Computed values

low-density non-crystalline InGaZnO$_{4}$ (mass density 5.24 g/cm³), O atom (neighbours Ga at 1.89 Å (which has 4 O), In at 2.25 Å (5 O), In at 2.29 Å (5 O), In at 2.36 Å (5 O); 2.66 Å from the defect) at an O vacancy (charge +2; the missing O was bonded to 1 In, 1 Ga and 1 Zn; nearest metals In at 2.2 Å, Zn at 2.7 Å, Ga at 2.8 Å, Zn at 3.0 Å and Zn at 3.2 Å); LAK on r2SCAN geometries (remark: such values missed their lab check; a learned potential made the glass); quadrupole coupling C_Q of ¹⁷O -4.24 MHz; field-gradient asymmetry η 0.77